Simulation summary

4H-SiC, Si_C–H_i center, at the h site of C, total magnetic moment 0 μ_B for q = +1 and 1 μ_B for q = 0, metastable configuration for q = +1 by HSE06 (remark: one charge is never the lowest (negative U)) -> charge-state transition level (+1/0) referenced to the VBM 1.99 eV, charge-state transition level (+1/0) under the CBM 1.15 eV
monoclinic HfO2, Ti_Hf–V_O center, O site surrounded by 3 Hf atoms averaging 2.08 Å away, m_tot(q = 0) = 2 μB, m_tot(q = -1) = 1 μB, q = -1 not in its ground-state configuration by HISS (remark: this method missed its lab check) -> charge-state transition level (0/-1) referenced to the VBM 5.19 eV, charge-state transition level (0/-1) under the CBM 1.39 eV